Task: estimate the DFT-r2SCAN result for tetragonal Sr4In2N (I4_1/amd, no. 141).
Answer: lightness (L*) 74, color coordinate a* 4, b* value -2 and chroma (C*ab) 4

Q: What does r2SCAN+rVV10 give for rhombohedral CdSnAsP (R3m, no. 160)?
A: The As 4s-band center vs. EF (occupied states) is -11.31 eV, the As 4p electron count per atom (filled states) is 3.7, the As 4p-band center vs. EF (occupied states) is -3.32 eV, the P 3p electron count per atom (filled states) is 4.3 and the P 3p-band center vs. EF (occupied states) is -2.57 eV.

Q: What does r2SCAN + SOC give for orthorhombic LaBi3O4Cl4 (Amm2, no. 38)?
A: The SOC-induced valence-band spin splitting is 12 meV, the valence-band spin-splitting strength αv is 0.19 eV Å, the magnitude of the conduction-band spin splitting is 56 meV and the spin-splitting strength α in the conduction band is 0.84 eV Å.

Task: estimate the DFT-r2SCAN result for VWAsP (Pmn21).
Answer: ρλ product along the least favorable axis 42.8 ×10⁻¹⁶ Ω m²

Task: estimate the r2SCAN+rVV10 result for La2SeS2 (Immm).
Answer: shear modulus 15.5 GPa, modulus of elasticity 42.3 GPa, Poisson's ratio 0.36, ρ_calc 4.24 g/cm³, inverse volume compressibility 50.3 GPa and universal anisotropy factor AU 5.9

Task: estimate the DFT-r2SCAN result for rhombohedral CaBi2O3(TeO3) (R3, no. 146).
Answer: distance between the nearest tellurium and oxygen atoms 1.95 angstrom, distance between the nearest bismuth and oxygen atoms 2.18 angstrom and distance between the nearest calcium and oxygen atoms 2.37 angstrom

Q: What does DFT-r2SCAN give for orthorhombic Fe2Pd8Au (Immm, no. 71)?
A: The average Bader volume of Fe is 10.4 Å3, the average Bader volume of Pd is 16.2 Å3 and the average Bader volume of Au is 17.2 Å3.

Q: What does DFT-r2SCAN give for SrPtIrO6 (P312)?
A: The linear pressure coefficient of Eg is -2.8 meV/GPa, the calculated dE_g/d ln V is 0.27 eV, the calculated volume deformation potential of the minimum direct band gap is 0.02 eV, the logarithmic derivative of the magnetic moment with respect to volume is 0.13 and the inverse volume compressibility is 95.0 GPa.

Task: estimate the DFT-r2SCAN result for La2Cu4AgSn3 (P-4m2).
Answer: calculated band gap including spin-orbit coupling 0.00 eV

Task: estimate the r2SCAN+rVV10 result for Bi2GaSe4Cl (C2/m).
Answer: formation energy -0.61 eV per atom

Q: What does DFT-r2SCAN give for rhombohedral CaAg2Au4Ga (R-3m, no. 166)?
A: The width of the hyperbolic frequency range is 0.00 eV and the average interband dielectric loss factor ε″ over the 800–2500 nm band is 48.

Q: What does r2SCAN+U give for monoclinic NbVO4 (P2_1/c, no. 14)?
A: The electron density-of-states effective mass is 5.3 mₑ, the NC (300 K) is 3e+20 cm⁻³, the separation between the lowest conduction band and the next one of the same spin is 0.00 eV, the energy separation to the opposite-spin conduction band minimum is 0.50 eV, the hole effective mass is 16 mₑ and the hole DOS mass mdh is 14 mₑ.

Q: What does DFT-r2SCAN give for hexagonal Y3IrAl3SnSi (P-6, no. 174)?
A: The ρλ product along the least favorable axis is 39.0 ×10⁻¹⁶ Ω m².

Q: What does r2SCAN+U give for Ba4NiRe2O12 (R-3m)?
A: The calculated electronic band gap is 2.46 eV.

Q: What does DFT-HSE06 give for monoclinic CsCrUO6 (P2_1/c, no. 14)?
A: The maximum absolute site-projected moment within Cr spheres is 0.82 μB and the maximum absolute site-projected moment within O spheres is 0.12 μB.

Q: What does DFT-r2SCAN give for Zn3InGa3 (P63/mmc)?
A: The PDOS(EF) of zinc 3d orbitals per eV per atom of Zn is 0.012, the PDOS(EF) of indium 5s orbitals per eV per atom of In is 0.14, the PDOS(EF) of indium 5p orbitals per eV per atom of In is 0.42, the PDOS(EF) of gallium 4s orbitals per eV per atom of Ga is 0.10 and the PDOS(EF) of gallium 4p orbitals per eV per atom of Ga is 0.35.

Q: What does DFT-r2SCAN give for tetragonal Ba2Pt4AgGe3 (P-4m2, no. 115)?
A: The distance between the nearest platinum and germanium atoms is 2.52 angstrom, the distance between the nearest platinum and silver atoms is 2.69 angstrom and the distance between the nearest barium and platinum atoms is 3.39 angstrom.

Task: estimate the DFT-r2SCAN result for orthorhombic WB2 (Pmmn, no. 59).
Answer: W 5d electron count per atom (filled states) 4.8, W 5d-band center vs. EF (occupied states) -3.62 eV, B 2p electron count per atom (filled states) 2.4 and B 2p-band center vs. EF (occupied states) -4.74 eV

Q: What does DFT-r2SCAN give for tetragonal ScPdZn (I4mm, no. 107)?
A: The optical absorption per unit volume of a small spherical particle in water between 400 and 700 nm is 15 μm²/μm³ and the optical absorption per unit volume of a small spherical particle in water between 700 and 1350 nm is 6.8 μm²/μm³.

Task: estimate the DFT-r2SCAN result for orthorhombic Y2PtAgAl4 (Amm2, no. 38).
Answer: real permittivity ε′ at 633 nm 0.97 and ε2 at 633 nm 24

Q: What does r2SCAN+rVV10 give for tetragonal LiAlI4 (I-4, no. 82)?
A: The ratio of bulk modulus to shear modulus is 1.83, the P-wave velocity VP is 2.09 km s⁻¹, the transverse wave speed cT is 1.17 km s⁻¹, the average acoustic velocity is 1.31 km s⁻¹, the Debye temperature (ΘD) is 115 K and the theoretical minimum κL is 0.22 W m⁻¹ K⁻¹.

Task: estimate the DFT-r2SCAN result for Sc4NiPd2 (R-3m).
Answer: lightness (L*) 70, color coordinate a* 8, b* value 8 and chroma (C*ab) 12

Task: estimate the DFT-r2SCAN result for hexagonal Hf3Co2In3 (P-62m, no. 189).
Answer: PDOS(EF) of hafnium 5d orbitals per eV per atom of Hf 0.58, PDOS(EF) of cobalt 3d orbitals per eV per atom of Co 0.40, PDOS(EF) of indium 5s orbitals per eV per atom of In 0.021 and PDOS(EF) of indium 5p orbitals per eV per atom of In 0.25

Q: What does DFT-r2SCAN give for Li3RhNp2Se6 (C2/m)?
A: The volume per atom is 22.4 Å³ per atom.